Simulation summary

ωB97M-V//ωB97X-D3(BJ) run on Cu(PH3) + Cl⁺ + 2e⁻ channel in the electron ionization of gas-phase CuCl(PH3) (remark: not checked against measurements) finished: 0 K thermochemical threshold energy = 18.00 eV
B2GP-PLYP-D3(BJ)//ωB97X-D3(BJ) run on ion-pair production in the gas phase (e + WOCl4(AsH3) → WCl4(AsH3)⁺ + O⁻ + e) (remark: not checked against measurements) finished: 0 K thermochemical threshold energy = 12.33 eV
ωB97M-V//ωB97X-D3(BJ) run on the gas-phase dissociative electron attachment e⁻ + GeCl3(OtBu) → GeCl3 + OtBu⁻ (remark: not checked against measurements) finished: 0 K thermochemical threshold energy = 1.90 eV
CCSD(T)//ωB97X-D3(BJ) run on gas-phase dissociative ionization e⁻ + Mo(O)Me → MoMe + O⁺ + 2 e⁻ (remark: not checked against measurements; some of this molecule's thresholds have a large triples correction) finished: 0 K thermochemical threshold energy = 19.66 eV
r2SCAN-D4//ωB97X-D3(BJ) run on gas-phase ion-pair formation e⁻ + Et2S → CH3CH2SCH2⁺ + CH3⁻ + e⁻, parent molecule: diethyl sulfide (remark: not checked against measurements) finished: 0 K thermochemical threshold energy = 10.16 eV
ωB97M-V//ωB97X-D3(BJ) run on the gas-phase dissociative electron attachment e⁻ + BClI → BI + Cl⁻ (remark: not checked against measurements) finished: 0 K thermochemical threshold energy = 0.09 eV
r2SCAN-D4//ωB97X-D3(BJ) run on gas-phase dissociative ionization e⁻ + BBr3(OMe2) → BBr2(OMe2) + Br⁺ + 2 e⁻ (remark: not checked against measurements) finished: 0 K thermochemical threshold energy = 15.71 eV
r2SCAN-D4//ωB97X-D3(BJ) run on SiCl(NCO)⁻ + Cl dissociation channel of electron attachment to an isolated SiCl2(NCO) molecule (remark: not checked against measurements) finished: 0 K thermochemical threshold energy = 1.81 eV
r2SCAN-D4//ωB97X-D3(BJ) run on InO⁻ + Br dissociation channel of electron attachment to an isolated InOBr molecule (remark: not checked against measurements) finished: 0 K thermochemical threshold energy = 0.64 eV
B2GP-PLYP-D3(BJ)//ωB97X-D3(BJ) run on gas-phase dissociative ionization e⁻ + CH2C≡CH → C2H⁺ + CH2 + 2 e⁻, parent molecule: propargyl radical (remark: not checked against measurements) finished: 0 K thermochemical threshold energy = 17.82 eV
ωB97M-V//ωB97X-D3(BJ) run on the gas-phase ion-pair formation e⁻ + MoCp(OH) → MoCp⁺ + OH⁻ + e⁻ (remark: not checked against measurements) finished: 0 K thermochemical threshold energy = 9.38 eV
PBE0-D3(BJ)//ωB97X-D3(BJ) run on gas-phase dissociative electron attachment e⁻ + MoCpMe(CO) → MoCpMe⁻ + CO (remark: not checked against measurements; a ground state's spin is unsure) finished: 0 K thermochemical threshold energy = 1.39 eV
PBE0-D3(BJ)//ωB97X-D3(BJ) run on ion-pair production in the gas phase (e + CrBr3 → CrBr2⁺ + Br⁻ + e) (remark: not checked against measurements) finished: 0 K thermochemical threshold energy = 8.39 eV
B2GP-PLYP-D3(BJ)//ωB97X-D3(BJ) run on the gas-phase dissociative electron attachment e⁻ + GaCl2(NEt2) → GaCl(NEt2) + Cl⁻ (remark: not checked against measurements) finished: 0 K thermochemical threshold energy = 0.82 eV
ωB97M-V//ωB97X-D3(BJ) run on gas-phase dissociative electron attachment e⁻ + iPrNH2 → iPr⁻ + NH2, parent molecule: isopropylamine (remark: not checked against measurements) finished: 0 K thermochemical threshold energy = 3.89 eV
B2GP-PLYP-D3(BJ)//ωB97X-D3(BJ) run on ion-pair production in the gas phase (e + MoCl3I → MoCl2I⁺ + Cl⁻ + e) (remark: not checked against measurements) finished: 0 K thermochemical threshold energy = 8.56 eV
ωB97M-V//ωB97X-D3(BJ) run on gas-phase dissociative electron attachment e⁻ + Co(CO)(NO)(SMe2) → Co(NO)(SMe2)⁻ + CO (remark: not checked against measurements; spin-contaminated) finished: 0 K thermochemical threshold energy = 1.24 eV
B2GP-PLYP-D3(BJ)//ωB97X-D3(BJ) run on MoF2⁻ + S dissociation channel of electron attachment to an isolated MoSF2 molecule (remark: not checked against measurements; spin-contaminated; a ground state's spin is unsure) finished: 0 K thermochemical threshold energy = 3.32 eV
B2GP-PLYP-D3(BJ)//ωB97X-D3(BJ) run on GeI3 + F⁺ + 2e⁻ channel in the electron ionization of gas-phase GeFI3 (remark: not checked against measurements) finished: 0 K thermochemical threshold energy = 22.12 eV
ωB97M-V//ωB97X-D3(BJ) run on the gas-phase dissociative ionization e⁻ + SnCl(OMe) → SnCl⁺ + OCH3 + 2 e⁻ (remark: not checked against measurements) finished: 0 K thermochemical threshold energy = 10.54 eV
r2SCAN-D4//ωB97X-D3(BJ) run on gas-phase electron–HfClBr collision process yielding the HfCl⁺ fragment ion, a neutral Br atom and 2 free electrons (remark: not checked against measurements) finished: 0 K thermochemical threshold energy = 11.57 eV
CCSD(T)//ωB97X-D3(BJ) run on the gas-phase dissociative ionization e⁻ + Rh(allyl) → Rh⁺ + allyl + 2 e⁻ (remark: not checked against measurements; a large triples correction; an atom's spin-orbit lowering may be too small) finished: 0 K thermochemical threshold energy = 10.71 eV
B2GP-PLYP-D3(BJ)//ωB97X-D3(BJ) run on the gas-phase dissociative electron attachment e⁻ + GeCl2(OMe) → GeCl(OMe)⁻ + Cl (remark: not checked against measurements) finished: 0 K thermochemical threshold energy = 1.05 eV
ωB97M-V//ωB97X-D3(BJ) run on the gas-phase dissociative electron attachment e⁻ + NbBr5 → NbBr4⁻ + Br (remark: not checked against measurements; far from the other functionals) finished: 0 K thermochemical threshold energy = -1.04 eV
r2SCAN-D4//ωB97X-D3(BJ) run on the gas-phase ion-pair formation e⁻ + IrMe(CO)4 → IrMe(CO)3⁻ + CO⁺ + e⁻ (remark: not checked against measurements) finished: 0 K thermochemical threshold energy = 13.50 eV
r2SCAN-D4//ωB97X-D3(BJ) run on the gas-phase ion-pair formation e⁻ + InH3(CO) → InH2(CO)⁺ + H⁻ + e⁻ (remark: not checked against measurements) finished: 0 K thermochemical threshold energy = 8.71 eV
B2GP-PLYP-D3(BJ)//ωB97X-D3(BJ) run on gas-phase dissociative ionization e⁻ + Hf(NMe2)(OEt) → Hf(NMe2)⁺ + OEt + 2 e⁻ (remark: not checked against measurements; a structure keeps a stray imaginary mode) finished: 0 K thermochemical threshold energy = 11.07 eV
CCSD(T)//ωB97X-D3(BJ) run on gas-phase electron-impact dissociative ionization e + HfCl3(NH2) → HfCl3⁺ + NH2 + 2e (remark: not checked against measurements) finished: 0 K thermochemical threshold energy = 12.43 eV
B2GP-PLYP-D3(BJ)//ωB97X-D3(BJ) run on gas-phase electron–PtOF collision process yielding the PtO⁺ fragment ion, a neutral F atom and 2 free electrons (remark: not checked against measurements; a ground state's spin is unsure) finished: 0 K thermochemical threshold energy = 13.80 eV
r2SCAN-D4//ωB97X-D3(BJ) run on ion-pair production in the gas phase (e + SiHBr2 → SiBr2⁺ + H⁻ + e) (remark: not checked against measurements) finished: 0 K thermochemical threshold energy = 10.53 eV
CCSD(T)//ωB97X-D3(BJ) run on SFBr + F⁺ + 2e⁻ channel in the electron ionization of gas-phase SF2Br (remark: not checked against measurements) finished: 0 K thermochemical threshold energy = 19.29 eV
ωB97M-V//ωB97X-D3(BJ) run on gas-phase ion-pair formation e⁻ + RhCp(NH3) → Rh(NH3)⁺ + Cp⁻ + e⁻ (remark: not checked against measurements) finished: 0 K thermochemical threshold energy = 7.46 eV